Within DFT-PBEsol, AlInCdO4 (space group R3m) (remark: doubtful: it includes the strain energy of another functional's geometry) is found to have an enthalpy of formation of -1.95 eV per atom.